r²SCAN predicts that TaCo₃ intermetallic in Pmmn has a longitudinal wave speed cL in a polycrystal of 5.244 km s⁻¹, a polycrystalline transverse sound velocity of 2.709 km s⁻¹ and a θD from the mean sound velocity of 391.9 K.
r²SCAN gives the lead indium aluminum fluoride PbInAlF₆ in P312 (remark: doubtful: the cell is unstable against strain in DFT) a C11 of 64.00 GPa, a C12 of 74.25 GPa, a C13 of 19.29 GPa, a C33 of 19.41 GPa and a C44 of 7.22 GPa.
WC predicts that Pb3MoO6 in C2/m (-3% biaxial strain in the (001) plane, other dimensions held) has an electron band mass of 0.59 mₑ.
TASK predicts that Cd₃SiO in Imma has a density of states N(E) averaged over approximately EF ± 0.2 eV of 0.114 states/eV per atom.
r2SCAN+rVV10 gives Ti₂Ta₂Ru₂Co₃Ni₃ in P1 (remark: doubtful: it includes the strain energy of another functional's geometry) a formation energy of -0.19 eV atom⁻¹.
GGA-PBEsol predicts that FeCo2Sn in P4/mmm has a length of lattice vector a of 4.058 Å, a cell length c of 3.125 Å, a calculated density of 9.434 g/cm3, a mean nearest-neighbour (NN) spacing of 2.561 Å, a min. Fe–1NN distance of 2.561 Å and a distance from iron to the furthest atom in its first coordination sphere of 3.125 Å.
DSH+SOC gives the rubidium potassium sodium antimonide RbKNaSb in P6₃mc a calculated energy band gap of 1.12 eV.
MACE-MPA-0 (machine-learned potential) gives FeNiAl2 in P4/mmm (remark: without LO-TO splitting) a highest phonon wavenumber at q = 0 (without LO–TO splitting) of 339 cm-1.
r²SCAN predicts that the zinc manganese chromium oxide ZnMn₂CrO₆ in R3 (+0.75% biaxial strain in the (0001) plane) has a length of lattice vector a of 5.026 Å, a cell length c of 13.46 Å, a calculated density of 5.470 g/cm3, a mean nearest-neighbour (NN) spacing of 1.944 Å, a min. Mn–1NN distance of 1.926 Å and a distance from manganese to the furthest atom in its first coordination sphere of 2.030 Å.
N12 gives ZnB2GeN4 in I-42m a C33 of 518.9 GPa, a C44 of 218.7 GPa, a νH of 0.221, a longitudinal wave speed cL in a polycrystal of 9.592 km s⁻¹, a polycrystalline transverse sound velocity of 5.739 km s⁻¹ and a θD from the mean sound velocity of 940.2 K.
GGA-PBEsol predicts that Ta₂Mn₃Al intermetallic in P4/mmm (-1.2% biaxial strain in the (110) plane) has a length of lattice vector a of 3.031 Å, a cell length c of 8.669 Å, a calculated density of 11.55 g/cm3, a mean nearest-neighbour (NN) spacing of 2.553 Å, a min. Ta–1NN distance of 2.561 Å and a distance from tantalum to the furthest atom in its first coordination sphere of 3.035 Å.
LDA predicts that the ruthenium nickel silicide Ru₄NiSi₅ in C2/m (remark: doubtful: it includes the strain energy of another functional's geometry) has a formation energy of -0.56 eV atom⁻¹.
r2SCAN+rVV10 gives the lanthanum lutetium aluminum oxide LaLuAl₂O₆ in P4/mmm (remark: doubtful: it includes the strain energy of another functional's geometry) a formation energy of -3.65 eV atom⁻¹.
GGA-PBEsol gives the lithium calcium germanide Li₂CaGe in Fm3̄m a compression modulus of 40 GPa.
vdW-DF2 predicts that Ruddlesden-Popper Ba₂ZrO₄ in I4/mmm (remark: doubtful) has an electron band mass of 0.60 mₑ.
rev-vdW-DF2 predicts that ordered Sn₀.₂₅Si₀.₇₅BiS in P1 has a cell volume per atom of 28.1 Å³/atom.